{"compound": "Si: the Si(001) surface with 1 Br, 1 Cl, 1 Si and 1 H added, structure ca708f", "method": "PBEsol", "total energy change from the initial state [eV]": -0.11}